Simulation summary

## ZrMn2P2 in I4/mmm, double counting: fixed, kelvin: 600
PBEsol+DMFT at 600 K with a fixed double counting, paramagnetic results
DMFT-calculated electronic gap of the paramagnet: 0.0 eV
mass renormalisation factor within DMFT: 2.1
Sommerfeld parameter γ per f.u. in dynamical mean-field theory (DMFT): 39.6 mJ/(mol K²)
largest dynamically screened local magnetic moment along a single axis in the paramagnetic phase (DMFT): 1.0 μB
maximum root-mean-square z component of the instantaneous local moment in DMFT: 2.14 μB

## CsSbS2 in P21/c, monoclinic
HSE results
calculated minimum vertical gap between the valence and conduction bands: 2.79 eV